First-principles data

Within HSE06, Mn at an interstitial site (Mn_i) in Si (charge 0, spin 3/2, about C3v symmetry, nucleus: Si with 4 Si at 2.34 to 2.42 Å and 1 Mn at 2.43 Å, 2.43 Å from the atom with the most spin, mean of 3 alike) is found to have a spin density integrated over the atom's Voronoi cell of 0.023 electrons, a l = 0 projected spin population in the atom's PAW sphere of -0.008 electrons, a local p-channel spin population (PAW-sphere projection) of 0.014 electrons and a d-projected spin magnetization within the atom's PAW sphere of -0.002 electrons.